Crystal  Case  Theory  Remark  Activation barrier (from the adsorbed state) [eV]
amorphous SiO2 surface bearing 4.1 OH per square nanometre  etch step (*O)2Si(OH)2 + HF(g) → (*O)SiF(OH)2 + *OH (HF breaking the Si-O back bond, with a neighbouring group of the surface as the proton's relay), at one SiO₄ unit with initial-state Si–O distances of 1.60, 1.63, 1.64 and 1.64 Å, lateral cell area 1.45 nm²  rev-vdW-DF2//r²SCAN+rVV10  r2SCAN+rVV10 missed its lab check on barriers; one patch of a glass that a learned potential made; one site of one small amorphous model; the surface is metastable, as it has a lower form  2.08